1. ordered Cd₀.₈Zn₀.₂S₀.₆Se₀.₄ [#160]: HSEsol theoretical E_gap 1.68 eV
2. Fr₂RhF₅ [#123], -2% (001) biaxial strain: r2SCAN+D3(BJ) theoretical lowest direct bandgap 0.737 eV
3. ZrHfRu2 [P4/mmm], on the lattice of ZrTaRu2: optB88-vdW density of electronic states g(E) within roughly 0.2 eV on either side of the Fermi level 0.381 states/eV per atom, average vF 4.979 10⁵ m/s
4. CrAu₅ [#12]: DFT (r2SCAN) (remark: not the ground state) lattice constant a 5.025 Å, lattice constant b 8.729 Å, c 5.001 Å, ρ_calc 16.64 g/cm³, avg. NN distance rNN 2.875 Å, average distance from Cr to its 12 nearest neighbors 2.895 Å
5. ordered In₀.₈Al₀.₂As [#82]: mBEEF E_form -0.40 eV/atom
6. Ba5N2S2 [C2/m]: DFT (r2SCAN) ρ_calc 4.788 g/cm³, avg. NN distance rNN 2.785 Å, lattice constant a 14.76 Å, β (conventional cell) 123.5 °, average distance from Ba to its 3 nearest neighbors 2.899 Å
7. SrMg₂TeO₆ [#148]: PBEsol+D3(BJ) theoretical E_gap 3.04 eV
8. L12 HfIr₃, [001], [110] shear strain component = +2.25%: hybrid DFT (HSE06) (remark: without LO-TO splitting) highest Γ-point phonon frequency 184 cm-1
9. ordered Sn₀.₆Ge₀.₄Se₂ [#164]: SOGGA theoretical E_gap 0.00 eV
10. Ru₂Si [#225]: HSEsol density of electronic states g(E) within roughly 0.2 eV on either side of the Fermi level 0.806 states/eV per atom, average vF 6.534 10⁵ m/s
11. GaAl₂P₃ [#119], -1.2% strain applied along the [001] axis: DFT (LDA) theoretical lowest direct bandgap 1.598 eV
12. Cs₂ScGaTe₄ [#5]: DFT (PBEsol) lowest q = 0 optical phonon frequency ν_opt (minus sign if imaginary) 27.44 cm-1, mean electronic dielectric constant ε∞ 5.451, directionally averaged long-wavelength refractive index 2.335
13. SrPt₂Cd₃ [#191]: hybrid DFT (HSE06) (remark: without LO-TO splitting) highest Γ-point phonon frequency 197 cm-1
14. SnPb2Si5 [Cm]: MACE-MPA-0 (machine-learned potential) E_form 0.26 eV/atom
15. ordered AgIn₀.₅Ga₀.₅Te₂ [#82], external pressure of 8 GPa: PET-OMat-S (machine-learned potential) (remark: without LO-TO splitting) highest Γ-point phonon frequency 230 cm-1
16. Ba3LaO4 [C2/m]: SevenNet-0 (machine-learned potential) bulk modulus K 66 GPa
17. CuPN2 [I-42d], +2.25% uniaxial strain along [110], other dimensions held: DFT (r2SCAN) elastic strain energy 4.673 meV atom⁻¹, uniaxial tensile stress (negative in compression) 7.343 GPa
18. Sr₃Ag₂Mg₂P₄ [#164], +1% (101̄0) biaxial strain: DFT (r2SCAN) theoretical E_gap 0.48 eV
19. TiWCoCu [Pmmm]: MACE-MPA-0 (machine-learned potential) GH 52.06 GPa, VRH Young's modulus 143.1 GPa, Hill-averaged Poisson ratio 0.374, vL (polycrystal) 4.869 km s⁻¹, polycrystalline transverse sound velocity 2.185 km s⁻¹, ΘD (elastic) 308.3 K
20. Ti₃Cu [#139]: PET-MAD-S 1.6 (machine-learned potential) lowest q = 0 optical phonon frequency ν_opt (minus sign if imaginary) 137.2 cm-1
21. ZrPt2S5Se [P3m1]: r2SCAN+D3(BJ) (remark: without LO-TO splitting) highest Γ-point phonon frequency 346 cm-1
22. Sr₄N₂HI [#166], using the Ba₄N₂HI cell parameters: DFT (r2SCAN) avg. NN distance rNN 2.907 Å, Sr-site bond distance averaged over the first neighbor shell 2.883 Å
23. CuCdInS₃ [#8]: DFT (PBEsol) volume per atom 22.0 Å^3/atom
24. Ta₃WAs₄ [#5]: DFT (LDA) (remark: doubtful: it includes the strain energy of another functional's geometry) E_form -0.44 eV/atom
25. Ti₃NbMoAl [#139]: hybrid DFT (HSE06) (remark: without LO-TO splitting) highest Γ-point phonon frequency 307 cm-1
26. Pb2AsI [R-3m]: DFT (PBEsol) bulk modulus K 39 GPa
27. Au₂Mn [#12]: HISS volume per atom 17.3 Å^3/atom
28. Cu4Zn2Sn2Se7S [P1]: DFT (r2SCAN) max. Γ phonon freq. (computed cell) 307.3 cm-1, mixing energy relative to Cu₂ZnSnS₄ and Cu₂ZnSnSe₄ in the Pmn21 structure 2.909 meV atom⁻¹
29. AgRhCo₄Al₆ [#139]: PET-OMat-S (machine-learned potential) polycrystalline transverse sound velocity 3.323 km s⁻¹, ΘD (elastic) 473.8 K
30. RuNi2Ge4 [R-3m]: BEEF-vdW volume per atom 15.7 Å^3/atom
31. CsLiCdF₆ [#149]: DFT (PBEsol) density of electronic states g(E) within roughly 0.2 eV on either side of the Fermi level 1.102 states/eV per atom, GH 7.88 GPa, VRH Young's modulus 21.26 GPa, single-crystal elastic constant C11 34.78 GPa, single-crystal elastic constant C12 22.37 GPa, single-crystal elastic constant C13 16.21 GPa
32. In2SSeTe [P21/m], on the lattice of Sb2SSeTe: r2SCAN+D3(BJ) (remark: without LO-TO splitting) highest Γ-point phonon frequency 275 cm-1